[N12] Sr₂Ca₆Si₃Ge [Pm]: energy of mixing from SrCa3Ge2 and SrCa3Si2 in the Pmc21 structure = 0.560 meV/atom